First-principles data

Task: estimate the r2SCAN result for a (101) slab of Y2CaO4 (space group No. 62) (terminated by O (out of YO), with O, Y (out of YO) and Ca beneath, from the bulk band edges).
Answer: conduction band minimum below the vacuum level 1.68 eV

Task: estimate the HSE06 result for the (112) surface of GaVO4 (space group Cmcm) (ending in 2 O over O, from the bulk band edges).
Answer: conduction band minimum below the vacuum level 4.40 eV

Q: What does HSE06 give for a (11-20) slab of CuLuO2 (space group No. 166) (CuLuO2-terminated, with CuLuO2 beneath, from the bulk band edges)?
A: The conduction band minimum below the vacuum level is 0.97 eV.

Task: estimate the r2SCAN+U+rVV10 result for a (010) slab of Tl2MnF5·H2O (space group No. 63) (terminated by 2 F, with 2 Tl beneath, from the bulk band edges).
Answer: conduction band minimum below the vacuum level 4.18 eV